First-principles data

Compound & Space group & System & Theory & Remark & Mean P–P distance (defect P to 3 neighbours, 64-site cell, 1 k-point) [Å] & Average Mg–P bond length (3 bonds of the defect Mg, 64-site supercell, single k-point) [Å] \\
\hline
zinc-blende InP & F-43m, #216 & P_In–Mg_In complex, charge -1, C1 symmetry & RPBE at r2SCAN's lattice & further local modes may be missing & 2.261 & 2.515 \\